monoclinic ZnMoO₄, substitutional Mn on the Mo site (Mn_Mo), 1 of 4 replaced by DFT-HSE06 -> calculated maximum bandgap in the neighbourhood of the Fermi energy 2.470 eV, calculated E_LUMO − E_HOMO 2.470 eV, total spin magnetic moment of the cell 1 μ_B, maximum local spin moment 2.659 μ_B [measured: undoped ZnMoO4 (wolframite, P2/c): band gap = 3.22 eV]